Simulation summary

GaN, Li interstitial (Liᵢ), charge +1, C3v symmetry; PBEsol at r²SCAN's lattice; ⟨d(Li–N)⟩ over 3 N neighbors of the defect Li: 1.950 angstrom